Computed values

BaNdCuTe3 [Cmcm], (130) surface
functional: r²SCAN
surface energy: 0.35 J/m2

cadmium beryllium zirconium oxide Cd15Be8ZrO24 [P1, #1], (13-1) facet
functional: r²SCAN
surface energy: 0.80 J/m2

orthorhombic ZnSnN2 [Pna21], (010) surface
functional: r²SCAN
surface energy: 1.63 J/m2

SnGeO4 [Cmmm, #65], (110) facet
functional: r2SCAN+rVV10
surface energy: 1.55 J/m2

intermetallic LiY3Zn2 [P-3m1, #164], (11-22) facet
functional: r²SCAN
surface energy: 1.13 J/m2

intermetallic Fe7Ga [P4/mmm, #123], (100) facet
functional: r²SCAN
surface energy: 2.30 J/m2

Al2SbP [P-4m2, #115], (110) facet
functional: r²SCAN
surface energy: 0.92 J/m2

Ta18MoGe11 [C2], (11-2) surface
functional: r²SCAN
surface energy: 1.84 J/m2

MgNb2O6 [P21/c], (101) surface, another cut
functional: r²SCAN
surface energy: 0.92 J/m2

barium beryllium phosphide Ba2BeP2 [Ibam, #72], (110) facet
functional: r²SCAN
surface energy: 0.44 J/m2

HfGa24Ge5O48 [P2/m, #10], (101) facet
functional: r²SCAN
surface energy: 0.87 J/m2

perovskite TcCaO3, (100) facet
functional: r²SCAN
surface energy: 1.61 J/m2

As4S3 [R-3m, #166], (11-26) facet
functional: r2SCAN+rVV10
surface energy: 0.49 J/m2

Mn5Co6Ge [Immm], (100) surface
functional: r²SCAN
surface energy: 2.32 J/m2

intermetallic TmRuZn [Imma, #74], (211) facet
functional: r²SCAN
surface energy: 1.58 J/m2

SrAl(HAsO4)(AsO4)·2H2O [P2_1, #4], (10-2) facet
functional: r2SCAN+rVV10
surface energy: 0.52 J/m2